Ga4AlAs4Sb (R3m) was studied in SevenNet-l3i5 (machine-learned potential), where its elastic stiffness c44 equals 24.60 GPa, its Poisson's ratio from the Hill-averaged bulk and shear moduli equals 0.294, its HV (empirical estimate) equals 4.125 GPa, its polycrystalline P-wave velocity equals 4.392 km/s, its polycrystalline transverse sound velocity equals 2.371 km/s and its Debye temperature ΘD from the average sound velocity equals 270.0 K.

Within PET-OMAD-S (machine-learned potential), Zn2SeTe (I-42m) is found to have an elastic stiffness c44 of 34.30 GPa, a highest Gamma-point phonon wavenumber of the calculated cell of 219.9 cm^-1, a Poisson's ratio from the Hill-averaged bulk and shear moduli of 0.300, a polycrystalline P-wave velocity of 3.956 km/s, a polycrystalline transverse sound velocity of 2.114 km/s and a Debye temperature ΘD from the average sound velocity of 240.2 K.

MnFeAl intermetallic (P4/nmm) was studied in r²SCAN (remark: doubtful), where its elastic stiffness c44 equals 119.9 GPa, its Poisson's ratio from the Hill-averaged bulk and shear moduli equals 0.275, its polycrystalline P-wave velocity equals 5.915 km/s, its polycrystalline transverse sound velocity equals 3.294 km/s and its Debye temperature ΘD from the average sound velocity equals 461.1 K.

Within PET-OMat-S (machine-learned potential), ordered ZnS₀.₄Te₀.₆ (I4̄m2) is found to have an elastic stiffness c44 of 33.49 GPa, a Poisson's ratio from the Hill-averaged bulk and shear moduli of 0.285, a polycrystalline P-wave velocity of 4.112 km/s, a polycrystalline transverse sound velocity of 2.255 km/s and a Debye temperature ΘD from the average sound velocity of 254.2 K.